When ordered Ge₀.₇₅Si₀.₂₅ (space group R-3m) ((0001)-plane biaxial strain: +1%) is calculated with Tersoff (force field), the volume per atom is 22 Å³/atom.
We ran DFT (PBEsol) on V4C (space group Pm-3m) and found that its volume per atom is 12 Å³/atom.
When NiAg₇ intermetallic (space group Cmmm) is calculated with EAM (force field), the volume per atom is 16 Å³/atom.
When ordered Ga₀.₅Al₀.₅N (space group P3m1) is calculated with DFT (PBE), the volume per atom is 11 Å³/atom.
When cobalt nickel carbide (Co₃NiC₂) (space group Pm) ((001)-plane biaxial strain: -2.4%) is calculated with DFT (PBEsol), the volume per atom is 9 Å³/atom.
We ran MACE-MPA-0 (machine-learned potential) on ordered AlAs₀.₅Sb₀.₅ (space group Cm) (Cm chemical order, 50% hetero-pairs) and found that its volume per atom is 26 Å³/atom.
When tin tungsten oxide (SnWO₅) (space group Pm) is calculated with r2SCAN meta-GGA, the volume per atom is 14 Å³/atom.
We ran MACE-MPA-0 (machine-learned potential) on Sn2GeSiO8 (space group Pmmm) (-0.8% uniaxial strain along [100]) and found that its volume per atom is 11 Å³/atom.